DFT results

Task: estimate the HSE result for a Cd-on-Si substitution in sinoite (disilicon dinitride oxide).
Answer: zero phonon line (electron capture at charge -1) 4.65 eV, relaxation energy (electron capture at charge -1) 0.69 eV, mean phonon energy (electron capture at charge -1) 105 meV, lower bound on the Huang Rhys factor (electron capture at charge -1) 6.6, classical barrier to nonradiative capture (electron capture at charge -1) 5.65 eV and emission peak if radiative (electron capture at charge -1) 3.96 eV

Task: estimate the r²SCAN+rVV10 with HSE06 band edges result for interstitial Mn in 2H-MoS2 (space group P63/mmc) (remark: a lower state may be missing; a charge may not be stable).
Answer: zero phonon line (hole capture at charge +1) 1.20 eV, relaxation energy (hole capture at charge +1) 0.04 eV and emission width at 300 K (hole capture at charge +1) 0.11 eV

Task: estimate the DD-RSH-CAM result for a Mn-on-Si substitution in 3C-silicon carbide (remark: this method missed its lab check on levels).
Answer: zero phonon line (electron capture at charge +1) 1.41 eV, relaxation energy (electron capture at charge +1) 0.26 eV, mean phonon energy (electron capture at charge +1) 82 meV, lower bound on the Huang Rhys factor (electron capture at charge +1) 3.1, classical barrier to nonradiative capture (electron capture at charge +1) 1.30 eV and emission peak if radiative (electron capture at charge +1) 1.15 eV

Task: estimate the r²SCAN with HSE06 band edges result for Ir at a substitutional site in carbon (space group Fd-3m, No. 227).
Answer: zero phonon line (hole capture at charge 0) 3.29 eV, relaxation energy (hole capture at charge 0) 0.27 eV, mean phonon energy (hole capture at charge 0) 99 meV, lower bound on the Huang Rhys factor (hole capture at charge 0) 2.7, classical barrier to nonradiative capture (hole capture at charge 0) 8.37 eV and emission width at 300 K (hole capture at charge 0) 0.40 eV

Q: What does r²SCAN with HSE06 band edges + a polaron self-interaction correction give for a Gd-on-Si substitution in zircon (ZrSiO4) (remark: this method missed its lab check on levels)?
A: The zero phonon line (electron capture at charge 0) is 4.38 eV, the relaxation energy (electron capture at charge 0) is 1.52 eV, the mean phonon energy (electron capture at charge 0) is 81 meV, the classical barrier to nonradiative capture (electron capture at charge 0) is 1.35 eV and the emission width at 300 K (electron capture at charge 0) is 0.86 eV.

Q: What does DD-RSH-CAM give for interstitial Cu in tetragonal BaTiO3 (space group P4mm) (remark: the perfect host is probably unstable at 0 K; a lower state may be missing; this method missed its lab check on levels)?
A: The zero phonon line (electron capture at charge +3) is 3.65 eV, the relaxation energy (electron capture at charge +3) is 1.26 eV, the mean phonon energy (electron capture at charge +3) is 83 meV, the lower bound on the Huang Rhys factor (electron capture at charge +3) is 15.2, the classical barrier to nonradiative capture (electron capture at charge +3) is 1.12 eV and the emission peak if radiative (electron capture at charge +3) is 2.38 eV.

Q: What does r²SCAN with HSE06 band edges give for an Ag-on-Si substitution in zinc-blende GeSi (space group F-43m, No. 216)?
A: The zero phonon line (hole capture at charge -1) is 0.66 eV, the relaxation energy (hole capture at charge -1) is 0.10 eV, the mean phonon energy (hole capture at charge -1) is 30 meV, the lower bound on the Huang Rhys factor (hole capture at charge -1) is 3.4, the classical barrier to nonradiative capture (hole capture at charge -1) is 0.76 eV and the emission width at 300 K (hole capture at charge -1) is 0.18 eV.

Q: What does HSE give for an As interstitial in magnesium aluminate spinel (space group Fd-3m, No. 227) (remark: a lower state may be missing; a charge may not be stable; this method missed its lab check on levels)?
A: The zero phonon line (hole capture at charge +2) is 3.68 eV, the relaxation energy (hole capture at charge +2) is 2.35 eV, the mean phonon energy (hole capture at charge +2) is 57 meV, the classical barrier to nonradiative capture (hole capture at charge +2) is 0.19 eV, the emission peak if radiative (hole capture at charge +2) is 1.33 eV and the emission width at 300 K (hole capture at charge +2) is 0.96 eV.

Q: What does r²SCAN with HSE06 band edges give for Cr on Hf's site in HfO2 (space group Pca21) (remark: this method missed its lab check on levels)?
A: The zero phonon line (electron capture at charge 0) is 4.12 eV, the relaxation energy (electron capture at charge 0) is 1.18 eV, the mean phonon energy (electron capture at charge 0) is 71 meV, the lower bound on the Huang Rhys factor (electron capture at charge 0) is 16.8, the classical barrier to nonradiative capture (electron capture at charge 0) is 1.81 eV and the emission width at 300 K (electron capture at charge 0) is 0.73 eV.

Task: estimate the HSE result for a Co-on-Zr substitution in HZO (space group Cmmm, No. 65) (remark: this method missed its lab check on levels).
Answer: zero phonon line (electron capture at charge -1) 3.43 eV, relaxation energy (electron capture at charge -1) 1.14 eV, mean phonon energy (electron capture at charge -1) 72 meV, lower bound on the Huang Rhys factor (electron capture at charge -1) 15.8, classical barrier to nonradiative capture (electron capture at charge -1) 1.15 eV and emission peak if radiative (electron capture at charge -1) 2.29 eV

Q: What does r²SCAN with HSE06 band edges give for P on O's site in ferroelectric LiNbO3 (space group R3c) (remark: this method missed its lab check on levels)?
A: The zero phonon line (hole capture at charge -1) is 3.63 eV, the relaxation energy (hole capture at charge -1) is 1.12 eV, the mean phonon energy (hole capture at charge -1) is 56 meV, the lower bound on the Huang Rhys factor (hole capture at charge -1) is 20.0, the classical barrier to nonradiative capture (hole capture at charge -1) is 1.40 eV and the emission width at 300 K (hole capture at charge -1) is 0.66 eV.

Task: estimate the r²SCAN with HSE06 band edges result for a C-on-Al substitution in ScAl7N8 (space group Cm, No. 8) (an ordered alloy, on the 2a site with 4 N neighbours at a mean 1.91 Å) (remark: this method missed its lab check on levels).
Answer: zero phonon line (hole capture at charge -1) 3.25 eV, relaxation energy (hole capture at charge -1) 1.02 eV, mean phonon energy (hole capture at charge -1) 101 meV, classical barrier to nonradiative capture (hole capture at charge -1) 1.21 eV and emission width at 300 K (hole capture at charge -1) 0.77 eV

Task: estimate the DD-RSH-CAM result for an Au-on-Ge substitution in GeSi3 (space group P-4m2, No. 115) (an ordered alloy) (remark: this method missed its lab check on levels).
Answer: zero phonon line (hole capture at charge -1) 0.56 eV, relaxation energy (hole capture at charge -1) 0.12 eV, mean phonon energy (hole capture at charge -1) 30 meV, lower bound on the Huang Rhys factor (hole capture at charge -1) 4.0, classical barrier to nonradiative capture (hole capture at charge -1) 0.41 eV and emission peak if radiative (hole capture at charge -1) 0.44 eV

Task: estimate the r²SCAN with HSE06 band edges result for a Ta-on-B substitution in zinc-blende boron arsenide.
Answer: zero phonon line (electron capture at charge +1) 1.06 eV

Q: What does r²SCAN+rVV10 with HSE06 band edges give for a Ta interstitial in zinc-blende gallium antimonide (remark: an unsure finite-size correction; a lower state may be missing)?
A: The zero phonon line (hole capture at charge +1) is 0.44 eV, the relaxation energy (hole capture at charge +1) is 0.17 eV, the mean phonon energy (hole capture at charge +1) is 17 meV, the lower bound on the Huang Rhys factor (hole capture at charge +1) is 10.3, the classical barrier to nonradiative capture (hole capture at charge +1) is 0.10 eV and the emission width at 300 K (hole capture at charge +1) is 0.23 eV.

Task: estimate the DD-RSH-CAM result for a Cl interstitial in dysprosia (space group Ia-3, No. 206) (remark: a lower state may be missing; the guest may have taken a host atom's site; this method missed its lab check on levels).
Answer: zero phonon line (electron capture at charge 0) 4.06 eV, relaxation energy (electron capture at charge 0) 1.52 eV, emission peak if radiative (electron capture at charge 0) 2.54 eV and emission width at 300 K (electron capture at charge 0) 0.74 eV

Q: What does DD-RSH-CAM give for interstitial Cu in rhombohedral YOF (space group R-3m) (remark: a lower state may be missing; this method missed its lab check on levels)?
A: The zero phonon line (electron capture at charge +2) is 4.67 eV, the relaxation energy (electron capture at charge +2) is 1.51 eV, the mean phonon energy (electron capture at charge +2) is 60 meV, the lower bound on the Huang Rhys factor (electron capture at charge +2) is 25.3, the classical barrier to nonradiative capture (electron capture at charge +2) is 1.64 eV and the emission peak if radiative (electron capture at charge +2) is 3.15 eV.

Q: What does HSE give for a P-on-Ga substitution in CuAu-I GaAlAs2 (an ordered alloy)?
A: The zero phonon line (hole capture at charge 0) is 1.07 eV, the relaxation energy (hole capture at charge 0) is 1.08 eV, the mean phonon energy (hole capture at charge 0) is 8 meV, the lower bound on the Huang Rhys factor (hole capture at charge 0) is 130.9 and the classical barrier to nonradiative capture (hole capture at charge 0) is 0.00 eV.

Task: estimate the HSE result for a Mo-on-Cu substitution in copper(I) oxide (space group Pn-3m, No. 224).
Answer: zero phonon line (electron capture at charge +1) 1.15 eV, relaxation energy (electron capture at charge +1) 0.04 eV, emission peak if radiative (electron capture at charge +1) 1.11 eV and emission width at 300 K (electron capture at charge +1) 0.10 eV

Task: estimate the r²SCAN+rVV10 with HSE06 band edges result for a Zn interstitial in hexagonal boron nitride (remark: a lower state may be missing).
Answer: zero phonon line (electron capture at charge +1) 2.76 eV, relaxation energy (electron capture at charge +1) 0.71 eV, mean phonon energy (electron capture at charge +1) 72 meV, lower bound on the Huang Rhys factor (electron capture at charge +1) 9.9, classical barrier to nonradiative capture (electron capture at charge +1) 1.48 eV and emission width at 300 K (electron capture at charge +1) 0.56 eV

Q: What does HSE give for a vanadium-on-Sn substitution in rutile tin dioxide (remark: this method missed its lab check on levels)?
A: The zero phonon line (electron capture at charge +1) is 1.79 eV, the relaxation energy (electron capture at charge +1) is 0.82 eV, the mean phonon energy (electron capture at charge +1) is 79 meV, the lower bound on the Huang Rhys factor (electron capture at charge +1) is 10.3, the classical barrier to nonradiative capture (electron capture at charge +1) is 0.29 eV and the emission peak if radiative (electron capture at charge +1) is 0.97 eV.

Task: estimate the HSE result for a Gd-on-Si substitution in silicon carbodiimide nitride (space group Aea2, No. 41) (remark: not checked against measurements).
Answer: zero phonon line (electron capture at charge 0) 4.94 eV, relaxation energy (electron capture at charge 0) 1.05 eV, mean phonon energy (electron capture at charge 0) 91 meV, classical barrier to nonradiative capture (electron capture at charge 0) 3.60 eV, emission peak if radiative (electron capture at charge 0) 3.89 eV and emission width at 300 K (electron capture at charge 0) 0.75 eV

Q: What does DD-RSH-CAM give for Cr on Y's site in YAl3N4 (space group Cm) (an ordered alloy) (remark: this method missed its lab check on levels)?
A: The zero phonon line (hole capture at charge 0) is 2.17 eV, the relaxation energy (hole capture at charge 0) is 0.93 eV, the mean phonon energy (hole capture at charge 0) is 80 meV, the lower bound on the Huang Rhys factor (hole capture at charge 0) is 11.7, the classical barrier to nonradiative capture (hole capture at charge 0) is 0.41 eV and the emission peak if radiative (hole capture at charge 0) is 1.24 eV.

Task: estimate the DD-RSH-CAM result for a Ta-on-Al substitution in alpha-aluminum oxide (space group R-3c, No. 167).
Answer: zero phonon line (hole capture at charge +1) 5.55 eV, relaxation energy (hole capture at charge +1) 1.22 eV, mean phonon energy (hole capture at charge +1) 94 meV, lower bound on the Huang Rhys factor (hole capture at charge +1) 13.0, classical barrier to nonradiative capture (hole capture at charge +1) 3.84 eV and emission peak if radiative (hole capture at charge +1) 4.33 eV

Q: What does r²SCAN with HSE06 band edges give for a Fe-on-Ga substitution in wurtzite gallium nitride (remark: this method missed its lab check on levels)?
A: The zero phonon line (electron capture at charge +1) is 2.68 eV, the relaxation energy (electron capture at charge +1) is 0.42 eV, the mean phonon energy (electron capture at charge +1) is 75 meV, the lower bound on the Huang Rhys factor (electron capture at charge +1) is 5.5, the classical barrier to nonradiative capture (electron capture at charge +1) is 3.08 eV and the emission width at 300 K (electron capture at charge +1) is 0.44 eV.

Q: What does HSE give for a Cr interstitial in tantalum(V) nitride (space group Cmcm, No. 63) (remark: a lower state may be missing; this method missed its lab check on levels)?
A: The zero phonon line (electron capture at charge +3) is 1.41 eV, the relaxation energy (electron capture at charge +3) is 0.95 eV, the mean phonon energy (electron capture at charge +3) is 52 meV, the lower bound on the Huang Rhys factor (electron capture at charge +3) is 18.2 and the classical barrier to nonradiative capture (electron capture at charge +3) is 0.06 eV.

Task: estimate the HSE result for a C interstitial in calcium fluoride (space group Fm-3m, No. 225) (remark: a lower state may be missing; this method missed its lab check on levels).
Answer: zero phonon line (hole capture at charge 0) 4.81 eV, relaxation energy (hole capture at charge 0) 3.14 eV, emission peak if radiative (hole capture at charge 0) 1.67 eV and emission width at 300 K (hole capture at charge 0) 1.10 eV

Q: What does r²SCAN+rVV10 with HSE06 band edges give for a H-on-Se substitution in antimonselite (antimony triselenide) (on the 4c site with 3 Sb neighbours at a mean 2.87 Å) (remark: this method missed its lab check on levels)?
A: The zero phonon line (hole capture at charge -1) is 0.89 eV, the relaxation energy (hole capture at charge -1) is 0.50 eV, the mean phonon energy (hole capture at charge -1) is 12 meV, the lower bound on the Huang Rhys factor (hole capture at charge -1) is 43.3, the classical barrier to nonradiative capture (hole capture at charge -1) is 0.08 eV and the emission width at 300 K (hole capture at charge -1) is 0.38 eV.

Task: estimate the HSE result for a Pt-on-Ga substitution in indium gallium zinc oxide (space group R3m, No. 160).
Answer: zero phonon line (electron capture at charge +1) 2.05 eV, relaxation energy (electron capture at charge +1) 1.02 eV, mean phonon energy (electron capture at charge +1) 73 meV, classical barrier to nonradiative capture (electron capture at charge +1) 0.26 eV, emission peak if radiative (electron capture at charge +1) 1.04 eV and emission width at 300 K (electron capture at charge +1) 0.68 eV

Task: estimate the HSE result for a Zn interstitial in rhombohedral indium monoselenide (remark: a lower state may be missing; a charge may not be stable; this method missed its lab check on levels).
Answer: zero phonon line (hole capture at charge +1) 0.93 eV, relaxation energy (hole capture at charge +1) 0.53 eV, emission peak if radiative (hole capture at charge +1) 0.40 eV and emission width at 300 K (hole capture at charge +1) 0.39 eV

Task: estimate the r²SCAN with HSE06 band edges result for an As-on-Al substitution in GaAl7N8 (space group Cm, No. 8) (an ordered alloy, on the 2a site with 4 N neighbours at a mean 1.90 Å).
Answer: zero phonon line (hole capture at charge 0) 2.98 eV, relaxation energy (hole capture at charge 0) 1.21 eV, mean phonon energy (hole capture at charge 0) 57 meV, lower bound on the Huang Rhys factor (hole capture at charge 0) 21.1, classical barrier to nonradiative capture (hole capture at charge 0) 0.65 eV and emission width at 300 K (hole capture at charge 0) 0.69 eV

Q: What does r²SCAN with HSE06 band edges + a polaron self-interaction correction give for a Ta-on-Ti substitution in rutile titanium dioxide (space group P42/mnm, No. 136) (remark: this method missed its lab check on levels)?
A: The zero phonon line (hole capture at charge 0) is 3.21 eV, the relaxation energy (hole capture at charge 0) is 0.64 eV, the mean phonon energy (hole capture at charge 0) is 83 meV, the lower bound on the Huang Rhys factor (hole capture at charge 0) is 7.7, the classical barrier to nonradiative capture (hole capture at charge 0) is 2.60 eV and the emission width at 300 K (hole capture at charge 0) is 0.56 eV.